Computed values

| Compound | Symmetry | System | Theory | Remark | Result |
|---|---|---|---|---|---|
| C | Fd-3m | Mn on C's site, in its lowest form at each charge | HSE | - | relaxation volume in charge state +1 with the Fermi level at the valence band maximum 8.9 Å^3; relaxation volume (charge state +1, electron reservoir at the CBM) 9.7 Å^3; gradient of formation energy against tensile biaxial strain, (001) plane, charge +1, p-type limit (E_F at VBM) -459 meV/%; formation energy change per unit tensile strain under [110] uniaxial stress, q = +1, E_F at the valence band maximum -227 meV/% |
| surface-bound NH2 on the (0001) facet of ruthenium | - | 1.02 nm² cell | RPBE//rev-vdW-DF2 | the surface itself rearranges; at best metastable in rev-vdW-DF2; lies above a mixture of thinner and denser layers in rev-vdW-DF2 | ΔE_f per adsorbate at 14.7 nm^-2 vs. NH3(g) and H2(g), mean 0.85 eV |
| cubic SrTiO3 | - | Ru substitutional on Sr | r2SCAN with HSE06 band edges | a charge may not be stable; a further charge may be stable | lowest stable defect charge state -2 e |
| missing O atom near the interface of noncrystalline Al2O3 with the β-Ga2O3(-201) surface | - | 1.1 Å into the β-Ga2O3 from interface 1, total charge +2, reaction: H in the O vacancy + H on a nearby anion → the vacancy + H2 | HISS + transition-state theory with a kT/h prefactor | one path at one site in one model; the reactants have a lower arrangement; not checked against measurements | log10 of the zero-point-energy-corrected forward reaction frequency in Hz (s⁻¹) at 125 °C 7.7; log10 of the zero-point-energy-corrected forward reaction frequency in Hz (s⁻¹) at 400 °C 10.0 |